DFT results

| Formula | Symmetry | System | Functional | Extinction ratio of the wire grid at 365 nm [dB] | Wire-grid polarizer transmittance at 365 nm [%] |
|---|---|---|---|---|---|
| Li4Ni3Ti3Nb2O16 | P1 | gap: HSE06, wavelength: 365, period: 100, width: 30, height: 150 | Meep, on r²SCAN+U with the gap of HSE06 | 0.1 | 96 |